Compound	Symmetry	System	Functional	Result
monoclinic KMo2O2Cl7	C2/c	F-for-Cl substitution (site 4 of 4), 1 in 14	r2SCAN	substitution energy -1.81 eV
rhombohedral GdIn	R-3m	-	mBEEF	density of states within about 0.4 eV of the Fermi level 0.758 states/eV per atom; spin polarisation near the Fermi level 17.69 %; largest spin moment on one atom 7.029 μB